{"compound": "PuPoO4", "space_group": "I41/amd", "method": "DFT-r2SCAN", "nearest neighbours (Po–O) [Å]": 2.35, "nearest neighbours (Pu–O) [Å]": 2.35}
{"compound": "Rb₂CaEuBi₂", "space_group": "P4̄m2, tetragonal", "system": "151Eu Mössbauer spectrum", "method": "r²SCAN+rVV10", "isomer shift against EuF3 (Eu) [mm/s]": -9.6, "quadrupole coupling (Eu) [mm/s]": 6.48, "field gradient Vzz (Eu) [×10²¹ V/m²]": 5.15, "field gradient's asymmetry (Eu)": 0.00}
{"compound": "Ta₂GaN", "space_group": "P6₃/mmc, hexagonal", "method": "DFT-r2SCAN", "elastic constant (C11) [GPa]": 352, "elastic constant (C12) [GPa]": 204, "elastic constant (C13) [GPa]": 152, "elastic constant (C33) [GPa]": 389, "elastic constant (C44) [GPa]": 157}
{"compound": "CaHf₂Ir₃", "space_group": "P4/mmm, tetragonal", "method": "DFT-r2SCAN", "net magnetic moment [μB/atom]": 0.0}
{"compound": "CaLa₃Sn₂", "space_group": "Ibam, orthorhombic", "method": "DFT-r2SCAN", "volume [Å³/atom]": 34}
{"compound": "K4YNp3Se8", "space_group": "R-3m", "method": "r²SCAN+rVV10", "nearest neighbours (Y–Se) [Å]": 2.90, "nearest neighbours (Np–Se) [Å]": 2.95, "nearest neighbours (K–Se) [Å]": 3.28}
{"compound": "HfMoGa₂", "space_group": "Pnma, orthorhombic", "method": "DFT-r2SCAN", "colour CIELAB (L*)": 75, "colour CIELAB (a*)": 2, "colour CIELAB (b*)": -2, "colour CIELAB (C*)": 2}
{"compound": "Hf₂Ni₃Al₉", "space_group": "C2/c, monoclinic", "method": "DFT-r2SCAN", "formation energy [eV/atom]": -0.5}
{"compound": "MnNb₂O₆", "space_group": "C2/m, monoclinic", "method": "r²SCAN+U", "mean spins with what they induce (Mn) [μB]": 5}
{"compound": "Eu5O4(SeO3)2Cl3", "space_group": "C2/m", "system": "151Eu Mössbauer spectrum", "method": "DFT-r2SCAN", "mean isomer shift against EuF3 [mm/s]": 0.6}
{"compound": "MgCm₂VO₆", "space_group": "C2/m, monoclinic", "method": "r²SCAN+U", "site moments (V) [μB]": 0.78}
{"compound": "BiSbTe", "space_group": "Pnma, orthorhombic", "method": "r²SCAN+rVV10", "mean Bader basin volume (Bi) [Å³]": 29.4, "mean Bader basin volume (Sb) [Å³]": 32.6, "mean Bader basin volume (Te) [Å³]": 37.3}
{"compound": "Sr₂PdGa₃Sn₄", "space_group": "P4̄m2, tetragonal", "method": "DFT-r2SCAN", "states at the Fermi level per eV per atom of its element (Sr 4d)": 0.28, "states at the Fermi level per eV per atom of its element (Pd 4d)": 0.23, "states at the Fermi level per eV per atom of its element (Ga 4s)": 0.10, "states at the Fermi level per eV per atom of its element (Ga 4p)": 0.25, "states at the Fermi level per eV per atom of its element (Sn 5s)": 0.073, "states at the Fermi level per eV per atom of its element (Sn 5p)": 0.39}
{"compound": "Sr(VO)₂(PO₄)₂", "space_group": "Fdd2, orthorhombic", "method": "DFT-HSE06", "calculated least direct gap [eV]": 3.25}
{"compound": "GdMgZn2", "space_group": "Fm-3m", "method": "DFT-r2SCAN", "plasma frequency [eV]": 4.70, "rms Fermi velocity [×10⁵ m/s]": 7.25, "resistivity times mean free path [×10⁻¹⁶ Ω m²]": 16.5}
{"compound": "LiPtIO₆", "space_group": "P3̄1c, trigonal", "method": "r²SCAN shifted to the HSE06 gap", "onset of direct absorption at 1 per μm [eV]": 3.95, "calculated onset above band gap [eV]": 0.15, "onset of direct absorption at 10 per μm [eV]": 4.36, "direct absorption at 589 nm [per μm]": 0.00, "efficiency of an ideal solar cell 0.5 μm thick by direct absorption [%]": 0.1}